Simulation summary

When the (100) surface of CaMgGa2Al [I-4m2] (4.2 Å film) is calculated with r²SCAN, the density of states within about 0.2 eV of the Fermi level is 0.419 states/eV per atom.
When substitutional Ir on the Co site (13-fold site) in tetragonal Fe7Co5Pd2 [P4/mmm] (doped with 10% iridium) is calculated with r²SCAN, the density of states within about 0.4 eV of the Fermi level is 0.537 states/eV per atom, the spin polarisation near the Fermi level is -56.06 %, the net spin moment of the cell is 60.33 μB and the largest spin moment on one atom is 3.217 μB.
We ran HSE06 on tetragonal LaIrSn3 [I4mm] and found that its calculated band gap is 0.00 eV.
We ran SevenNet-l3i5 (machine-learned potential) on monoclinic Y4Ga2O [P2_1/m] and found that its volume is 25.2 Å³/atom.
When a neutral As-on-Ga antisite defect (site 2 of 6) in trigonal ordered Ga0.75Al0.25As [P3m1] (48-site supercell, all Δμ = 0 relative to the elemental phases) is calculated with r²SCAN, the formation energy is 2.37 eV.
We ran GGA-PBEsol on the (110) surface of Y2CoZn [P4/mmm] (4.8 Å film) and found that its surface energy is 1.12 J/m2.
We ran AM05 on Sc substituting for Zr in ZrRhGa [P-62m] (16.7% Sc) (remark: doubtful: the cell's symmetry or starting geometry may have kept it from a lower structure) and found that its density of states within about 0.4 eV of the Fermi level is 0.630 states/eV per atom.
When a neutral O vacancy (site 3 of 8) in HfTiSi2O8 [Cm] (36-atom cell) is calculated with GAM (remark: doubtful: differences from other cells or methods may come from unequal k-meshes, smearings or other settings), the largest spin moment on one atom is 1.097 μB.
We ran r2SCAN+D3(BJ) on the neutral Y self-interstitial in tetragonal YZnGa5 [P4/mmm] (28 atoms/cell) and found that its density of states within about 0.4 eV of the Fermi level is 0.311 states/eV per atom.
When monoclinic Mg2Cd3ZnTe6 [Cm] is calculated with HLE17, the calculated widest gap near the Fermi level is 1.872 eV and the calculated gap between filled and empty levels is 1.872 eV.
When orthorhombic La2GeS5 [Pbam] is calculated with GGA-PBEsol, the bulk modulus is 84 GPa.
When substitutional Na on the Ca site in monoclinic Ca2Nb2O7 [C2/m] (1 out of 6) is calculated with r²SCAN, the net spin moment of the cell is 1 μB and the largest spin moment on one atom is 0.138 μB.
We ran BEEF-vdW on substitutional Br on the Se site (site 3 of 5) in trigonal NbW3Se5Te3 [P3m1] (1 out of 15) (remark: doubtful: it includes the strain energy of another functional's geometry) and found that its substitution energy is 1.49 eV.
We ran r²SCAN on In substituting for Sn in SnPtS2Se2 [C2] (1 in 4) and found that its calculated gap between filled and empty levels is 0.000 eV.
We ran HSE06 on a neutral Zn-on-Bi antisite in Sc6ZnBi2 [P-62m] (27-atom cell, from the pure elements) (remark: doubtful: it includes the strain energy of another functional's geometry) and found that its formation energy is 1.84 eV.
When CsOsNO3 [Pnma] is calculated with GGA-PBEsol, the formation energy is -1.00 eV/atom.
We ran HISS on substitutional Mg on the In site (next to 12 In) in cubic YIn7 [Fm-3m] (1 out of 28) and found that its density of states within about 0.4 eV of the Fermi level is 0.404 states/eV per atom.
When the (010) surface of SrLaAuSTe2 [Cmcm] (7.2 Å film) is calculated with PBEsol+D3(BJ) (remark: doubtful: it includes the strain energy of another functional's geometry), the surface energy is 0.92 J/m2.
When cubic AgGa7 [Fm-3m] is calculated with SOGGA (remark: doubtful), the density of states within about 0.4 eV of the Fermi level is 0.396 states/eV per atom.
We ran rVV10 on a 2D slab of orthorhombic GeO [Pmn2_1] (2-layer stack) and found that its cleavage energy is 0.44 J/m2.
When rhombohedral TaNiSi [R-3m] is calculated with MS-PBEl (remark: doubtful: it includes the strain energy of another functional's geometry), the formation energy is -0.14 eV/atom.
When cubic Ti3Fe [Pm-3n] is calculated with GGA-PBEsol, the formation energy is -0.07 eV/atom.
We ran vdW-DF3-opt2 on a neutral C monovacancy in tetragonal Si11C [P-4m2] (48-atom supercell, Si-rich conditions) (remark: doubtful: it includes the strain energy of another functional's geometry) and found that its formation energy is 2.00 eV.
When Ti substituting for Zr (site 1 of 2) in HfZr4N5 [I4/mmm] (12.5% Ti) is calculated with r²SCAN, the lattice constant a is 3.212 Å, the lattice constant c is 22.77 Å, the mean distance from the doped site to its 6 nearest neighbours is 2.259 Å and the change in volume per atom is -1.746 %.
When substitutional Ti on the Zr site in rhombohedral Zr2ZnGa3 [R-3m] (1 out of 8) is calculated with r²SCAN, the density of states within about 0.4 eV of the Fermi level is 0.450 states/eV per atom.
We ran SevenNet-0 (machine-learned potential) on monoclinic Y6AsN2S2 [C2/m] and found that its bulk modulus is 78 GPa.
We ran r²SCAN on a neutral Mo monovacancy (next to 8 Mo) in cubic Ta3Mo5 [Im-3m] (32 atoms/cell) and found that its density of states within about 0.4 eV of the Fermi level is 0.680 states/eV per atom.
When orthorhombic Cu2ZnSiS2Te2 [Fmm2] is calculated with PET-MAD-S 1.6 (machine-learned potential), the volume is 22.0 Å³/atom.
We ran LDA on monoclinic ordered Al0.5In0.5Se [Cm] (remark: doubtful: it includes the strain energy of another functional's geometry) and found that its energy of mixing from InSe and AlSe in the R3m structure is -18.27 meV/atom.
We ran GGA-PBEsol on a neutral N vacancy (site 1 of 8) in In6GaAlN8 [Pm] (32-atom cell, from the pure elements) and found that its formation energy is 2.10 eV.
When substitutional In on the Al site (site 2 of 2) in defect chalcopyrite HgAl2Te4 (1 out of 10) is calculated with HSE06, the calculated widest gap near the Fermi level is 1.954 eV and the calculated gap between filled and empty levels is 1.954 eV.
We ran r2SCAN+D3(BJ) on substitutional Fe on the Mo site (site 2 of 2) in orthorhombic ZrMo2ReS8 [Pmm2] (1 out of 4) and found that its substitution energy is 1.89 eV.